First-principles data

Formula & Space group & Case & Theory & Remark & Result \\
\hline
Y$_2$AuZn$_5$ & P2$_1$/m & neutral Zn monovacancy (5-fold site), 32-atom cell & BLYP & - & density of states within about 0.4 eV of the Fermi level 0.571 states/eV per atom \\
Hf2TiTe6 & P-3m1 & neutral Te vacancy (site 2 of 3), 36-atom cell & DFT-LDA & - & density of states within about 0.4 eV of the Fermi level 0.462 states/eV per atom \\
TiAuIn & Cmcm & - & SG4 & doubtful: the average over energy may be far from the value at the Fermi level itself, and can even change the other way & density of states within about 0.4 eV of the Fermi level 0.928 states/eV per atom \\
InBP$_2$ & P3m1 & Fe incorporated on the In sublattice (site 1 of 2), 1 in 8 & HSE & - & density of states within about 0.4 eV of the Fermi level 0.102 states/eV per atom \\
W$_3$Cr$_2$N$_5$ & P$\bar{6}$m2 & - & GGA-PBEsol & - & density of states within about 0.4 eV of the Fermi level 0.662 states/eV per atom \\
Sr$_2$Pd$_4$Sn$_3$As & P$\bar{4}$m2 & - & r²SCAN & - & density of states within about 0.4 eV of the Fermi level 0.480 states/eV per atom \\
SrRh$_6$Sb$_3$As & P$\bar{6}$m2 & Ni incorporated on the Rh sublattice (11-fold site), 1 in 18 & DFT-LDA & - & density of states within about 0.4 eV of the Fermi level 0.483 states/eV per atom \\
La$_2$Au$_4$Ga$_3$Al & C222 & - & r²SCAN+SOC & - & density of states within about 0.4 eV of the Fermi level 0.465 states/eV per atom \\
TiTa$_2$NbO$_8$ & Pmm2 & - & r²SCAN & - & density of states within about 0.4 eV of the Fermi level 0.232 states/eV per atom \\
Ca$_3$Pt$_7$Zn$_2$ & C2/m & Cd incorporated on the Zn sublattice, 1 in 6 & r²SCAN+D3(BJ)-ATM & - & density of states within about 0.4 eV of the Fermi level 0.475 states/eV per atom \\
Ti$_3$GaC & Cmmm & neutral antisite Ti on the Ga sublattice, 30-atom cell & MS1 & - & density of states within about 0.4 eV of the Fermi level 0.665 states/eV per atom \\
hcp iron & - & substitutional Cr, 1 in 36 & GGA-PBEsol & doubtful & density of states within about 0.4 eV of the Fermi level 1.234 states/eV per atom; spin polarisation near the Fermi level 0.20 %; largest spin moment on one atom 0.628 μB \\
HfRh$_6$SiP$_3$ & P$\bar{6}$ & - & r²SCAN & - & density of states within about 0.4 eV of the Fermi level 0.427 states/eV per atom \\
Hf2TaMoGe2 & Pmc21, orthorhombic & - & r²SCAN & - & density of states within about 0.4 eV of the Fermi level 0.260 states/eV per atom; energy of mixing from HfMoGe and HfTaGe in the Pnma structure -46.20 meV/atom \\
Sn$_3$Ge$_3$Si$_8$ & R3m & neutral Ge monovacancy (site 2 of 3), 42-atom cell & GGA-PBEsol & - & density of states within about 0.4 eV of the Fermi level 0.178 states/eV per atom \\
Ti$_2$Ag & I4/mmm & Cd incorporated on the Ti sublattice, 10% Cd & DFT-LDA & - & density of states within about 0.4 eV of the Fermi level 0.841 states/eV per atom \\
Mo$_6$SnSe$_8$ Chevrel phase & - & Sb incorporated on the Sn sublattice, 1 in 4 & HSE & doubtful: the cells may differ in a second way, such as a distortion that only some of them made, so their differences needn't come from the stated change & density of states within about 0.4 eV of the Fermi level 0.280 states/eV per atom \\
La$_2$Sc$_2$In$_2$O & I4/mmm & Pb incorporated on the In sublattice, 1 in 10 & GGA-PBEsol & - & density of states within about 0.4 eV of the Fermi level 0.712 states/eV per atom \\
MgYCu4 & F-43m & Pt substituting for Cu, 1 in 16 & r²SCAN & - & density of states within about 0.4 eV of the Fermi level 0.458 states/eV per atom \\
Ca2Pt3NiGe4 & P-4m2 & neutral Pt vacancy (4-fold site), 30-atom cell & r²SCAN+rVV10 & - & density of states within about 0.4 eV of the Fermi level 0.460 states/eV per atom \\
CoAuCuSn$_3$ & P$\bar{3}$m1 & Fe incorporated on the Cu sublattice, 1 in 6 & DFT-LDA & - & density of states within about 0.4 eV of the Fermi level 0.574 states/eV per atom; largest spin moment on one atom 1.748 μB \\
NbPtB & Cmcm & - & SG4 & - & density of states within about 0.4 eV of the Fermi level 0.408 states/eV per atom \\
Pd$_5$Ag$_3$ & Amm2 & - & r²SCAN & - & density of states within about 0.4 eV of the Fermi level 0.850 states/eV per atom \\
TiNbGaC & P$\bar{6}$m2 & Hf incorporated on the Nb sublattice, 1 in 8 & BEEF-vdW & - & density of states within about 0.4 eV of the Fermi level 0.348 states/eV per atom \\
Sn$_2$Pt$_3$S$_3$Se$_7$ & P3m1 & neutral antisite S on the Se sublattice (site 3 of 7), 45-atom cell & HSE & - & density of states within about 0.4 eV of the Fermi level 0.069 states/eV per atom \\
CaPd$_7$ & Fm$\bar{3}$m & - & HISS & - & density of states within about 0.4 eV of the Fermi level 0.752 states/eV per atom \\
YCu2Ga2 & I4/mmm & neutral Y-on-Ga antisite, 25-atom cell & r²SCAN+SOC & - & density of states within about 0.4 eV of the Fermi level 0.467 states/eV per atom \\
MgScIr4Ga2 & P4/mmm & - & r²SCAN & - & density of states within about 0.4 eV of the Fermi level 0.194 states/eV per atom \\
Ru6Al5P & Immm & - & optB88-vdW & - & density of states within about 0.4 eV of the Fermi level 0.571 states/eV per atom \\
CsSnSb & C2/m & neutral Cs vacancy, 36-atom cell & HSE & - & density of states within about 0.4 eV of the Fermi level 0.168 states/eV per atom \\
CrFeIr$_2$ & Pmm2 & neutral antisite Ir on the Cr sublattice, 32-atom cell & r²SCAN & doubtful: the cells may be in different spin or electronic states, so their differences needn't come from the stated change & density of states within about 0.4 eV of the Fermi level 0.715 states/eV per atom \\
Sr4Ni8GaSiGe2 & Pm & - & BEEF-vdW & - & density of states within about 0.4 eV of the Fermi level 0.476 states/eV per atom \\